First-principles data

1. tetragonal Zr4TaNb4V3N4 (space group I4mm): PBEsol formation enthalpy -0.95 eV atom⁻¹
2. hexagonal Mg2PtSn (space group P63/mmc): OFR2 (remark: doubtful: it includes the strain energy of another functional's geometry) formation enthalpy -0.56 eV atom⁻¹
3. monoclinic BaPt2GeBi (space group P21/m): PET-MAD-S 1.6 (machine-learned potential) formation enthalpy -0.75 eV atom⁻¹
4. InPS3 (space group Immm): PBEsol formation enthalpy -0.26 eV atom⁻¹
5. tetragonal Ti3In (space group I4/mmm): r²SCAN formation enthalpy -0.19 eV atom⁻¹
6. TaCrP (space group P-62m): PET-OMat-S (machine-learned potential) formation enthalpy -0.69 eV atom⁻¹
7. monoclinic Ba2SrCaS4 (space group P2/m): AM05 (remark: doubtful: it includes the strain energy of another functional's geometry) formation enthalpy -2.04 eV atom⁻¹
8. tetragonal SnGePb6 (space group P-42m): PBEsol formation enthalpy 0.29 eV atom⁻¹